DFT results

Calculations on Mg in place of Al at the 180° domain wall on (10-10) in wurtzite AlN (the zigzag inversion boundary IDB*, at -2% biaxial strain across the polar axis, charge -1, one defect per 92 Å² of wall) with HSE06 on r2SCAN+rVV10 geometries (remark: not checked against measurements; a deeper place may be missing; uncorrected for its images' field, which can attract the wall) yield a binding energy to the wall (positive if they attract) of 0.049 eV.
Calculations on Si_Al at the 180° (10-10) domain wall in wurtzite AlN (zigzag inversion domain boundary (IDB*), charge state q = +1, one defect per 185 Å² of wall) with r2SCAN+rVV10 (remark: not checked against measurements; uncorrected for its images' field, which can attract the wall) yield a binding energy to the wall (positive if they attract) of 0.097 eV and a size of its energy difference between the two domains of 0.000 eV.
With HSE06 on r2SCAN+rVV10 geometries, we obtain for Fe in place of Li at the 180° domain wall on (11-20) in R3c LiNbO3 (the Y wall, charge +2, defect at (0.25, 0.25, 0.25) of the non-polar parent's rhombohedral cell, one defect per 82 Å² of wall) (remark: not checked against measurements; uncorrected for its images' field, which can attract the wall) a binding energy to the wall (positive if they attract) of 0.041 eV and a size of its energy difference between the two domains of 0.000 eV.
With LDA on r2SCAN+rVV10 geometries, we obtain for Al in place of Zr paired with a vacancy of O at the 180° domain wall on (100) in polar orthorhombic (Pca21) ZrO2 (with the tetragonal pattern kept and the polar layers in register, charge +1, defect at (0, 0, 0) and (0.25, -0.25, 0.25) of the non-polar parent's cell, 3-fold O site, one defect per 51 Å² of wall) (remark: not checked against measurements; the defect partly reverses its neighbours; the wall slides freely from some places; the fixed cell favours places midway through a step; uncorrected for its images' field, which can attract the wall) a binding energy to the wall (positive if they attract) of 0.243 eV.
Calculations on a vacancy of Pb paired with a vacancy of O at the head-to-tail 90° domain wall on (101) in tetragonal PbTiO3 (charge 0, defect at (0, 0, 0) and (-0.5, -0.5, 0) of the non-polar parent's cell, one defect per 89 Å² of wall) with r2SCAN on r2SCAN+rVV10 geometries (remark: not checked against measurements) yield a binding energy to the wall (positive if they attract) of 0.297 eV and a size of its energy difference between the two domains of 0.381 eV.
With r2SCAN on r2SCAN+rVV10 geometries, we obtain for Mn on the Ti site at the 180° ferroelectric domain wall on the (100) plane in tetragonal PbTiO3 (a and b fixed to the SrTiO3 lattice, q = 0, defect site (0.5, 0.5, 0.5) in the paraelectric reference cell, 65 Å² of wall per defect) (remark: not checked against measurements) a binding energy to the wall (positive if they attract) of 0.104 eV and a size of its energy difference between the two domains of 0.001 eV.
With PBEsol on r2SCAN+rVV10 geometries, we obtain for In on the Hf sublattice at the 180° domain boundary on (010) in polar orthorhombic Hf0.5Zr0.5O2 (Pca2_1, No. 29) (Pbca-like DW, reversed tetragonal mode, in-register polar layers, c-layered cations, q = -1, defect at nonpolar parent position (0, 0, 0), ADW = 53 Å² per defect) (remark: not checked against measurements; uncorrected for its images' field, which can attract the wall) a binding energy to the wall (positive if they attract) of 0.030 eV and a size of its energy difference between the two domains of 0.000 eV.
Calculations on N on the O sublattice at the 180° domain boundary on (010) in polar orthorhombic Hf0.5Zr0.5O2 (Pca2_1, No. 29) (with the tetragonal pattern kept and the polar layers in register, cations ordered in planes that alternate along c, at +1% biaxial strain across the polar axis, charge -1, defect at (0.25, 0.75, 0.25) of the non-polar parent's cell, 3-fold O site, one defect per 53 Å² of wall) with r2SCAN on r2SCAN+rVV10 geometries (remark: not checked against measurements; the wall slides freely from some places; the wall is held partway through a step, so it depends on the defects' spacing; uncorrected for its images' field, which can attract the wall) yield a binding energy to the wall (positive if they attract) of 0.148 eV.
Calculations on Y_Al at the 180° (21-30) domain wall in wurtzite AlN (IDB* inversion domain boundary, kinks every 2½ unit cells, wall step by motion of these kinks, defect charge 0, 1 defect per 82 Å² of wall) with HSE06 on r2SCAN+rVV10 geometries (remark: not checked against measurements) yield a binding energy to the wall (positive if they attract) of 0.082 eV and a size of its energy difference between the two domains of 0.000 eV.
With PBEsol on r2SCAN+rVV10 geometries, we obtain for an Sc_Al–O_N complex at the 180° domain wall lying in the (21-30) plane of wurtzite AlN (array of kinks spaced 2.5 cells apart on an IDB*, wall moves as the kinks move, defect of charge +1 with its members at (0.333, 0.667, 0) and (0.667, 0.333, 0) of the non-polar parent cell, wall area 82 Å²/defect) (remark: not checked against measurements; uncorrected for its images' field, which can attract the wall) a binding energy to the wall (positive if they attract) of 0.234 eV and a size of its energy difference between the two domains of 0.001 eV.
With LDA on r2SCAN+rVV10 geometries, we obtain for Si in place of Hf at the 180° domain wall on (010) in polar orthorhombic (Pca21) Hf0.5Zr0.5O2 (with the tetragonal pattern kept and the polar layers in register, cations ordered in planes that alternate along c, at +1% biaxial strain across the polar axis, charge 0, defect at (0, 0, 0) of the non-polar parent's cell, one defect per 53 Å² of wall) (remark: not checked against measurements; the defect partly reverses its neighbours; the wall slides freely from some places) a binding energy to the wall (positive if they attract) of 0.927 eV.
Calculations on a 180° domain wall on (21-30) in wurtzite-type AlN containing a N vacancy (IDB* inversion domain boundary, kinks every 2½ unit cells, wall step by motion of these kinks, defect charge +1, 1 defect per 82 Å² of wall) with LDA on r2SCAN+rVV10 geometries (remark: not checked against measurements; uncorrected for its images' field, which can attract the wall) yield a binding energy to the wall (positive if they attract) of 0.215 eV and a size of its energy difference between the two domains of 0.000 eV.
Calculations on F in place of O at the 180° domain wall on (010) in polar orthorhombic (Pca21) Hf0.5Zr0.5O2 (with the tetragonal pattern reversed and the polar layers in register, which is locally Pbca, cations ordered in planes that alternate along c, charge +1, defect at (0.25, 0.25, 0.25) of the non-polar parent's cell, 4-fold O site, one defect per 53 Å² of wall) with r2SCAN+rVV10 (remark: not checked against measurements; uncorrected for its images' field, which can attract the wall) yield a binding energy to the wall (positive if they attract) of 0.000 eV and a size of its energy difference between the two domains of 0.013 eV.
Calculations on substitutional Y on the Hf site at the 90° head-to-tail (011) domain wall of orthorhombic Pca2_1 HfO2 (twin variants related by b↔c under (a,c,b), charge q = -1, defect site (0, 0, 0) referred to the nonpolar parent cell, one defect for every 74 Å² of wall) with r2SCAN+rVV10 (remark: not checked against measurements; the periodic cell distorts the wall's potential step; uncorrected for its images' field, which can attract the wall) yield a binding energy to the wall (positive if they attract) of 0.041 eV and a size of its energy difference between the two domains of 0.001 eV.
Calculations on Y in place of Zr paired with a vacancy of O at the 180° domain wall on (010) in polar orthorhombic (Pca21) ZrO2 (with the tetragonal pattern kept and the polar layers in register, charge +1, defect at (0, 0, 0) and (-0.25, -0.25, 0.25) of the non-polar parent's cell, 3-fold O site, one defect per 54 Å² of wall) with LDA on r2SCAN+rVV10 geometries (remark: not checked against measurements; the wall slides freely from some places; uncorrected for its images' field, which can attract the wall) yield a binding energy to the wall (positive if they attract) of 1.088 eV.
Calculations on N on the O sublattice at the 180° domain boundary on (010) in polar orthorhombic HfO2 (Pca2_1, No. 29) (with the tetragonal pattern reversed and the polar layers in register, which is locally Pbca, at +1% biaxial strain across the polar axis, charge -1, defect at (0.25, 0.25, 0.25) of the non-polar parent's cell, 4-fold O site, one defect per 53 Å² of wall) with LDA on r2SCAN+rVV10 geometries (remark: not checked against measurements; uncorrected for its images' field, which can attract the wall) yield a binding energy to the wall (positive if they attract) of 0.008 eV and a size of its energy difference between the two domains of 0.000 eV.
With r2SCAN on r2SCAN+rVV10 geometries, we obtain for Al on the Hf sublattice at the 180° domain boundary on (010) in polar orthorhombic HfO2 (Pca2_1, No. 29) (defect at (0, 0, 0) of the nonpolar prototype cell, charge state -1, one per 53 Å² of a wall that preserves the tetragonal pattern and polar-layer registry) (remark: not checked against measurements; the wall slides freely from some places; uncorrected for its images' field, which can attract the wall) a binding energy to the wall (positive if they attract) of 0.325 eV.
With LDA on r2SCAN+rVV10 geometries, we obtain for Na on the Pb site at the 180° ferroelectric domain wall on the (100) plane in tetragonal PbTiO3 (a and b fixed to the SrTiO3 lattice, q = -1, defect site (0, 0, 0) in the paraelectric reference cell, 65 Å² of wall per defect) (remark: not checked against measurements; uncorrected for its images' field, which can attract the wall) a binding energy to the wall (positive if they attract) of 0.105 eV and a size of its energy difference between the two domains of 0.001 eV.
Calculations on two paired substitutional Sc on Al sites at the 180° domain boundary on the (21-30) plane in wurtzite AlN (array of kinks spaced 2.5 cells apart on an IDB*, wall moves as the kinks move, defect of charge 0 with its members at (0.333, 0.667, 0) and (-0.667, -0.333, 0) of the non-polar parent cell, wall area 82 Å²/defect) with r2SCAN on r2SCAN+rVV10 geometries (remark: not checked against measurements) yield a binding energy to the wall (positive if they attract) of 0.044 eV and a size of its energy difference between the two domains of 0.000 eV.
With PBEsol on r2SCAN+rVV10 geometries, we obtain for Yb_Ga at the 180° (10-10) domain wall in wurtzite GaN (zigzag inversion domain boundary (IDB*), charge state q = 0, one defect per 99 Å² of wall) (remark: not checked against measurements) a binding energy to the wall (positive if they attract) of 0.106 eV and a size of its energy difference between the two domains of 0.000 eV.
With r2SCAN on r2SCAN+rVV10 geometries, we obtain for Hf on the Zr sublattice at the 180° domain boundary on (110) in polar orthorhombic Hf0.5Zr0.5O2 (Pca2_1, No. 29) (with the tetragonal pattern reversed and the polar layers in register, cations ordered in planes that alternate along c, charge 0, defect at (0, 0.5, 0.5) of the non-polar parent's cell, one defect per 74 Å² of wall) (remark: not checked against measurements) a binding energy to the wall (positive if they attract) of 0.007 eV and a size of its energy difference between the two domains of 0.001 eV.
With r2SCAN+rVV10, we obtain for Al on the Hf sublattice at the 180° domain boundary on (010) in polar orthorhombic Hf0.5Zr0.5O2 (Pca2_1, No. 29) (with the tetragonal pattern kept and the polar layers in register, cations ordered in planes that alternate along c, at -2% biaxial strain across the polar axis, charge -1, defect at (0, 0, 0) of the non-polar parent's cell, one defect per 53 Å² of wall) (remark: not checked against measurements; the periodic cell distorts the wall's potential step; a lower state, in which the wall leaves or distant rows reverse, isn't counted; uncorrected for its images' field, which can attract the wall) a binding energy to the wall (positive if they attract) of 0.341 eV.
Calculations on Y in place of Hf at the head-to-tail 90° domain wall on (011) in polar orthorhombic (Pca21) Hf0.5Zr0.5O2 (a twin that exchanges b and c, by the operation (a,c,b), cations ordered in planes that alternate along a, charge -1, defect at (0, 0, 0) of the non-polar parent's cell, one defect per 75 Å² of wall) with r2SCAN+rVV10 (remark: not checked against measurements; the periodic cell distorts the wall's potential step; a deeper place may be missing; uncorrected for its images' field, which can attract the wall) yield a binding energy to the wall (positive if they attract) of 0.072 eV.
With LDA on r2SCAN+rVV10 geometries, we obtain for Zr in place of Hf at the 180° domain wall on (010) in polar orthorhombic (Pca21) HfO2 (with the tetragonal pattern reversed and the polar layers in register, which is locally Pbca, at -2% biaxial strain across the polar axis, charge 0, defect at (0, 0, 0) of the non-polar parent's cell, one defect per 52 Å² of wall) (remark: not checked against measurements) a binding energy to the wall (positive if they attract) of 0.001 eV and a size of its energy difference between the two domains of 0.000 eV.